Simulation summary

| Formula | System | Theory | Remark | Attractive force drawing AlF back to the surface after 5.09 fs [eV/Å] | Attractive force drawing AlF back to the surface after 10.61 fs [eV/Å] | Attractive force drawing AlF back to the surface after 16.87 fs [eV/Å] | Attractive force drawing AlF back to the surface after 23.86 fs [eV/Å] | Attractive force drawing AlF back to the surface after 33.2 fs [eV/Å] | Attractive force drawing AlF back to the surface after 43.93 fs [eV/Å] |
|---|---|---|---|---|---|---|---|---|---|
| rearranged form of amorphous Al2O3 with F, then modified (O replaced by 2 F: 0.9 per nm²) | recoil ejection of AlF from the surface, single trajectory, E$_{recoil}$ = 27.5 eV, AlF with its bridging ligands kicked collectively along the outward normal, 3 Al–O + 1 Al–F + 1 F–Al bonds to the surface, Al depth 3.95 Å below the top atom, cell area 1.11 nm², 0 K | r2SCAN molecular dynamics | a learned potential made the glass | 9.10 | 12.69 | 12.09 | 6.38 | 2.90 | 2.11 |